formula  symmetry  system  theory  remark  result
Ba3Hf2O9Sn  P4/mmm  -  GGA-PBEsol  -  lowest optical phonon at the zone centre (negative if imaginary) 69.24 cm⁻¹
ordered WS1.5Se0.5  P-6m2  ordering with P-6m2 symmetry, 20% of pairs unlike  SevenNet-0 (machine-learned potential)  doubtful: it includes the strain energy of another functional's geometry  energy relative to the P3m1 order -0.174 meV/atom
Co2RhNiP2  P-62m  at 10 GPa  GGA-PBE  -  change in volume -4.435 %
CaO2Zn  P-4m2  -  HSE03  -  calculated band gap 2.58 eV